First-principles data

CCSD(T)//ωB97X-D3(BJ) gives the gas-phase dissociative ionization e⁻ + BiF4 → BiF3 + F⁺ + 2 e⁻ (remark: not checked against measurements) a thermochemical threshold at 0 K of 18.18 eV.
r2SCAN-D4//ωB97X-D3(BJ) predicts that the gas-phase dissociative ionization e⁻ + CoCp(N2) → Co(N2)⁺ + Cp + 2 e⁻ (remark: not checked against measurements) has a thermochemical threshold at 0 K of 10.99 eV.
r2SCAN-D4//ωB97X-D3(BJ) predicts that the gas-phase dissociative electron attachment e⁻ + Zn(OSiMe3)2 → Zn(OSiMe3)⁻ + OSiMe3 (remark: not checked against measurements) has a thermochemical threshold at 0 K of 2.38 eV.
r2SCAN-D4//ωB97X-D3(BJ) predicts that the gas-phase ion-pair formation e⁻ + Hguan → (CH3)2NC(NH)NCH(CH3)2⁻ + iPr⁺ + e⁻ (parent molecule: N,N'-diisopropyl-N'',N''-dimethylguanidine) (remark: not checked against measurements) has a thermochemical threshold at 0 K of 8.39 eV.
ωB97M-V//ωB97X-D3(BJ) predicts that the gas-phase ion-pair formation e⁻ + Mo(MeCp)(CO)2 → Mo(MeCp)(CO)⁻ + CO⁺ + e⁻ (remark: not checked against measurements; a ground state's spin is unsure) has a thermochemical threshold at 0 K of 15.52 eV.
r2SCAN-D4//ωB97X-D3(BJ) gives the gas-phase dissociative electron attachment e⁻ + GeMe2I2 → GeMe2I⁻ + I (remark: not checked against measurements) a thermochemical threshold at 0 K of 0.73 eV.
CCSD(T)//ωB97X-D3(BJ) gives the gas-phase dissociative ionization e⁻ + GeH3(OMe) → GeH2(OMe) + H⁺ + 2 e⁻ (remark: not checked against measurements) a thermochemical threshold at 0 K of 17.16 eV.
ωB97M-V//ωB97X-D3(BJ) predicts that the gas-phase dissociative ionization e⁻ + Si(NMe2)(OMe)2 → Si(NMe2)(OMe) + OCH3⁺ (rearranged) + 2 e⁻ (remark: not checked against measurements) has a thermochemical threshold at 0 K of 9.74 eV.
PBE0-D3(BJ)//ωB97X-D3(BJ) gives the gas-phase dissociative ionization e⁻ + Et2S → CH3CHSCH2CH3 + H⁺ + 2 e⁻ (parent molecule: diethyl sulfide) (remark: not checked against measurements) a thermochemical threshold at 0 K of 17.36 eV.
PBE0-D3(BJ)//ωB97X-D3(BJ) predicts that dissociative ionization of gaseous SiH2(C2H4) by electron impact to give SiH2 + C2H4⁺ + 2 e⁻ (remark: not checked against measurements) has a thermochemical threshold at 0 K of 12.37 eV.
B2GP-PLYP-D3(BJ)//ωB97X-D3(BJ) gives the gas-phase dissociative ionization e⁻ + Zr(OMe)2 → Zr(OMe) + OCH3⁺ (rearranged) + 2 e⁻ (remark: not checked against measurements; a ground state's spin is unsure; spin-contaminated) a thermochemical threshold at 0 K of 12.15 eV.
PBE0-D3(BJ)//ωB97X-D3(BJ) predicts that the gas-phase dissociative ionization e⁻ + Ru(acac)2 → Ru(acac)⁺ + acac + 2 e⁻ (acac: acetylacetonato) (remark: not checked against measurements) has a thermochemical threshold at 0 K of 10.93 eV.
r2SCAN-D4//ωB97X-D3(BJ) predicts that dissociative ionization of gaseous AsOF3 into AsOF2 + F⁺ + 2 e⁻ by electron impact (remark: not checked against measurements) has a thermochemical threshold at 0 K of 21.73 eV.
B2GP-PLYP-D3(BJ)//ωB97X-D3(BJ) predicts that the gas-phase dissociative electron attachment e⁻ + SiCl3(OtBu) → SiCl2(OtBu) + Cl⁻ (remark: not checked against measurements) has a thermochemical threshold at 0 K of 1.22 eV.
r2SCAN-D4//ωB97X-D3(BJ) predicts that the gas-phase dissociative ionization e⁻ + 1-C6H12 → CH2CHCH2CH2⁺ (rearranged) + C2H5 + 2 e⁻ (parent molecule: 1-hexene) has a thermochemical threshold at 0 K of 10.00 eV.
CCSD(T)//ωB97X-D3(BJ) predicts that the gas-phase ion-pair formation e⁻ + AlF3(NCMe) → AlF3⁻ + MeCN⁺ + e⁻ (NCMe: acetonitrile) (remark: not checked against measurements) has a thermochemical threshold at 0 K of 12.55 eV.
r2SCAN-D4//ωB97X-D3(BJ) predicts that dissociative electron capture by gaseous NiO(OH) to give Ni(OH)⁻ and atomic oxygen (remark: not checked against measurements; a ground state's spin is unsure) has a thermochemical threshold at 0 K of 3.23 eV.
r2SCAN-D4//ωB97X-D3(BJ) gives the gas-phase dissociative ionization e⁻ + SiEt(NMe2)2 → Si(NMe2)2 + C2H5⁺ + 2 e⁻ (remark: not checked against measurements) a thermochemical threshold at 0 K of 9.89 eV.
r2SCAN-D4//ωB97X-D3(BJ) gives the gas-phase dissociative electron attachment e⁻ + tBuSH → (CH3)2CSH + CH3⁻ (parent molecule: tert-butanethiol) (remark: not checked against measurements) a thermochemical threshold at 0 K of 3.20 eV.
r2SCAN-D4//ωB97X-D3(BJ) gives the gas-phase dissociative electron attachment e⁻ + MoCpH(CO)3 → MoCpH(CO)2⁻ + CO (remark: not checked against measurements) a thermochemical threshold at 0 K of 0.46 eV.
CCSD(T)//ωB97X-D3(BJ) predicts that the gas-phase dissociative electron attachment e⁻ + As(OH)2 → As(OH) + OH⁻ (remark: not checked against measurements) has a thermochemical threshold at 0 K of 1.74 eV.
B2GP-PLYP-D3(BJ)//ωB97X-D3(BJ) gives the gas-phase dissociative ionization e⁻ + Rh(OMe)2 → Rh(OMe) + OCH3⁺ (rearranged) + 2 e⁻ (remark: not checked against measurements) a thermochemical threshold at 0 K of 10.24 eV.
B2GP-PLYP-D3(BJ)//ωB97X-D3(BJ) predicts that the gas-phase dissociative ionization e⁻ + ReO2(OMe) → ReO(OMe)⁺ + O + 2 e⁻ (remark: not checked against measurements) has a thermochemical threshold at 0 K of 15.17 eV.
B2GP-PLYP-D3(BJ)//ωB97X-D3(BJ) predicts that the gas-phase dissociative ionization e⁻ + CoCl(CO)3 → Co(CO)3⁺ + Cl + 2 e⁻ (remark: not checked against measurements; a ground state's spin is unsure) has a thermochemical threshold at 0 K of 10.73 eV.
ωB97M-V//ωB97X-D3(BJ) gives the gas-phase dissociative ionization e⁻ + Ta(O)H(OiPr)2 → TaO(OiPr)2⁺ + H + 2 e⁻ (remark: not checked against measurements) a thermochemical threshold at 0 K of 10.55 eV.
PBE0-D3(BJ)//ωB97X-D3(BJ) predicts that the gas-phase dissociative electron attachment e⁻ + GaF2(NH2) → GaF(NH2)⁻ + F (remark: not checked against measurements) has a thermochemical threshold at 0 K of 3.26 eV.
B2GP-PLYP-D3(BJ)//ωB97X-D3(BJ) gives the gas-phase dissociative electron attachment e⁻ + Zn(MeCp)2 → Zn(MeCp)⁻ (rearranged) + MeCp (remark: not checked against measurements) a thermochemical threshold at 0 K of 0.70 eV.
B2GP-PLYP-D3(BJ)//ωB97X-D3(BJ) gives the process e⁻ + As(CF3) → As⁻ + CF3 (DEA, gas phase) (remark: not checked against measurements) a thermochemical threshold at 0 K of 1.55 eV.
B2GP-PLYP-D3(BJ)//ωB97X-D3(BJ) gives the gas-phase ion-pair formation e⁻ + PCl2(OiPr) → PCl2⁻ + OiPr⁺ (rearranged) + e⁻ (remark: not checked against measurements) a thermochemical threshold at 0 K of 7.90 eV.
PBE0-D3(BJ)//ωB97X-D3(BJ) gives the gas-phase ion-pair process e⁻ + BF(OH)2 → BF(OH)⁺ + OH⁻ + e⁻ (remark: not checked against measurements) a thermochemical threshold at 0 K of 12.30 eV.
ωB97M-V//ωB97X-D3(BJ) predicts that the gas-phase dissociative electron attachment e⁻ + NbOCl3 → NbOCl2⁻ + Cl (remark: not checked against measurements; a ground state's spin is unsure) has a thermochemical threshold at 0 K of 2.23 eV.
B2GP-PLYP-D3(BJ)//ωB97X-D3(BJ) gives the gas-phase ion-pair formation e⁻ + AlMe2(iBu) → AlMe2⁻ + iBu⁺ (rearranged) + e⁻ (remark: not checked against measurements) a thermochemical threshold at 0 K of 8.96 eV.